Calculated properties

CoPtZn2 [P4/mmm] | r²SCAN | plasma frequency ωp: 5.07 eV | Fermi-surface rms average of vF: 6.74 ×10⁵ m/s | interconnect figure of merit ρλ: 14.6 ×10⁻¹⁶ Ω m² | minimum unscreened plasma frequency: 4.75 eV | maximum plasma energy ħω_p: 5.66 eV | resistivity scaling figure of merit ρλ for the best axis: 11.3 ×10⁻¹⁶ Ω m²
NH4CaCl3 [Pmc21] | r²SCAN | distance between the nearest nitrogen and hydrogen atoms: 1.03 Å | distance between the nearest hydrogen and chlorine atoms: 2.34 Å | distance between the nearest calcium and chlorine atoms: 2.69 Å